Computed values

With r2SCAN+rVV10, we obtain for the reaction BuCHCH2 → C6H11* + H* (by C-H scission; BuCHCH2 = 1-hexene) on clean (110) surface of molybdenum (1.12 nm² periodic slab model) a q_Bader of the reacting Mo atom at the transition state of 0.28 e, a q_Bader of the reacting C atom at the transition state of -0.51 e and a q_Bader of the reacting H atom at the transition state of -0.18 e.